| formula | space group | system | functional | remark | result |
|---|---|---|---|---|---|
| BaCuScS3 | No. 63 | Zr(Sc) center | HSE06 | further charges may be stable | (+/0) level relative to the valence band maximum 1.61 eV; (+/0) level's depth below the conduction band minimum 0.16 eV |
| K4GeSe4 | No. 218 | Cr(Ge) center, Wyckoff position 2a (0, 0, 0) | HSE06 | - | (+/0) level relative to the valence band maximum 0.14 eV; (+/0) level's depth below the conduction band minimum 3.09 eV; (0/−) level relative to the valence band maximum 2.21 eV; (0/−) level's depth below the conduction band minimum 1.02 eV |
| alpha-Si3N4 | P31c | Zn on Si's site, site 6c at 0.09 0.83 0.29 | r2SCAN with HSE06 band edges | further charges may be stable | (−/2−) level relative to the valence band maximum 1.97 eV; (−/2−) level's depth below the conduction band minimum 4.17 eV |
| GeSeS | P21/c | Sb on Ge's site | HSE06 | - | (+/0) level relative to the valence band maximum 1.30 eV; (+/0) level's depth below the conduction band minimum 1.31 eV; (0/−) level relative to the valence band maximum 1.55 eV; (0/−) level's depth below the conduction band minimum 1.06 eV |